Computed values

crystal, symmetry, system, experiment, functional, remark, result
double perovskite Ba2LaIrO6, "R-3, no. 148", "under biaxial strain of +2.4% in the (0001) plane, other dimensions fixed", -, DFT (PBE), -, average DOS within approximately ±0.2 eV of the Fermi level 0.374 states/eV per atom; electron spin polarization in an energy window around E_F -97.06 %; maximum spin magnetic moment on a single atom 0.880 μ_B; elastic strain energy 14.49 meV atom⁻¹; mean biaxial stress (tension positive) 5.787 GPa
LaMnPS, P4/nmm, at 12 GPa, -, DFT (PBEsol), -, average DOS within approximately ±0.2 eV of the Fermi level 0.483 states/eV per atom; electron spin polarization in an energy window around E_F -2.92 %; maximum spin magnetic moment on a single atom 1.573 μ_B
tetragonal GeInSbS4, "I-4m2, no. 119", in the GeBiSbS4 lattice, -, DFT (PBEsol), doubtful, average DOS within approximately ±0.2 eV of the Fermi level 0.094 states/eV per atom
VTiCN, R3m, -0.5% uniaxial strain along [0001], -, DFT (PBE), -, average DOS within approximately ±0.2 eV of the Fermi level 0.402 states/eV per atom; mean magnitude of the group velocity on the Fermi surface 4.507 10⁵ m/s
Cu, Fm-3m, -, "shear modulus 44.1 GPa (291 K), Young's modulus 120 GPa (fcc), C11 169 GPa (cubic, single crystal, 298 K, adiabatic), C12 122.5 GPa (fcc, single crystal, listed beside 0 K calculations)", PBE+D3(BJ), -, average DOS within approximately ±0.2 eV of the Fermi level 0.295 states/eV per atom; mean magnitude of the group velocity on the Fermi surface 11.03 10⁵ m/s; isotropic shear modulus μ (Hill approximation) 60.98 GPa; Young's modulus E in the Hill approximation 162.8 GPa; elastic constant C11 205.4 GPa; elastic constant C12 144.1 GPa
trigonal Ta2Nb4C3, "P-3m1, no. 164", -1.5% uniaxial strain parallel to [1-100], -, rev-vdW-DF2, "doubtful: the k-mesh, or the interpolation on it, may be too coarse", average DOS within approximately ±0.2 eV of the Fermi level 0.378 states/eV per atom
HfSnSe2Te2, -, sheet, -, WC, -, average DOS within approximately ±0.2 eV of the Fermi level 0.269 states/eV per atom
rhombohedral Zr3Mo3GaSn, "R3, no. 146", -, -, r2SCAN meta-GGA, -, average DOS within approximately ±0.2 eV of the Fermi level 1.033 states/eV per atom